According to r²SCAN, tetragonal Sc<sub>2</sub>Ir<sub>5</sub>B<sub>2</sub>P in P4/mbm has an average Bader volume of Sc of 9.2 Å³, an average Bader volume of Ir of 17.3 Å³, an average Bader volume of B of 6.8 Å³ and an average Bader volume of P of 13.1 Å³. According to r2SCAN+rVV10, rhombohedral Pd<sub>3</sub>AuBi<sub>6</sub>Sb<sub>2</sub> in R-3 has a Pd 4d PDOS at E<sub>F</sub> (states/eV/Pd atom) of 0.19, an Au 5d PDOS at E<sub>F</sub> (states/eV/Au atom) of 0.096, a Bi 6s PDOS at E<sub>F</sub> (states/eV/Bi atom) of 0.045, a Bi 6p PDOS at E<sub>F</sub> (states/eV/Bi atom) of 0.45, a Sb 5s PDOS at E<sub>F</sub> (states/eV/Sb atom) of 0.043 and a Sb 5p PDOS at E<sub>F</sub> (states/eV/Sb atom) of 0.35. At the r²SCAN level, tetragonal WRh<sub>4</sub>Pt<sub>4</sub> in I4/mmm shows a W 5d PDOS at E<sub>F</sub> (states/eV/W atom) of 0.26, a Rh 4d PDOS at E<sub>F</sub> (states/eV/Rh atom) of 1.19 and a Pt 5d PDOS at E<sub>F</sub> (states/eV/Pt atom) of 0.68. According to r²SCAN, rhombohedral Sr<sub>3</sub>Pd<sub>7</sub>Al<sub>2</sub> in R-3m has a G of 36.6 GPa, a Young's modulus E of 96.7 GPa, a Poisson's ratio σ of 0.32, a density of 7.53 g/cm³, a K of 90.6 GPa and a universal anisotropy of 0.37. According to r²SCAN, monoclinic Ba<sub>2</sub>Cu(PO<sub>4</sub>)<sub>2</sub> in C2/m has a bulk-to-shear modulus ratio of 2.51, a longitudinal sound velocity of 4.96 km/s, a shear wave velocity of 2.53 km/s, an average speed of sound of 2.83 km/s, a Debye characteristic temperature of 335 K and a minimum lattice thermal conductivity of 0.88 W/m·K. According to r²SCAN, rhombohedral LaMg<sub>3</sub>Co<sub>8</sub> in R3m has an average Bader volume of La of 19.9 Å³, an average Bader volume of Mg of 5.9 Å³ and an average Bader volume of Co of 16.9 Å³. At the r²SCAN level, TiVMnN in I4mm shows an electric field gradient V<sub>zz</sub> at N of -0.16 ×10²¹ V/m², an asymmetry parameter η of the N EFG tensor of 0.00, a N NQCC (absolute value) of 0.081 MHz and a highest pure quadrupole resonance frequency of nitrogen of 0.061 MHz. At the r²SCAN level, triclinic CsAgBiF<sub>6</sub> in P1 shows a CBM effective mass of 47.00 m₀. According to r²SCAN, tetragonal Rh<sub>2</sub>Zn<sub>2</sub>B in P4/mbm has a colour parameter L* of 82, a colour parameter a* of -3, a colour coordinate b* of 9 and a C* (CIELAB color) of 10. According to r2SCAN+U, monoclinic MnFeP<sub>4</sub>O<sub>12</sub> in C2/c has a G of 32.4 GPa, a Young's modulus E of 82.8 GPa, a Poisson's ratio σ of 0.28, a density of 3.18 g/cm³, a K of 60.0 GPa and a universal anisotropy of 1.1. At the r2SCAN+U shifted to the HSE06 gap level, Na2MoF5 in C2/c shows a refractive index n for 589 nm light polarised at 9° to the c axis of 1.47, a refractive index at 589 nm for light polarized almost perpendicular to the bc plane of 1.48 and a RI at 589 nm (along b) of 1.49. According to r²SCAN, tetragonal CaPd<sub>4</sub> in I4/m has a nearest-neighbour Pd–Pd distance of 2.71 Å and a minimum Ca–Pd interatomic distance of 2.85 Å.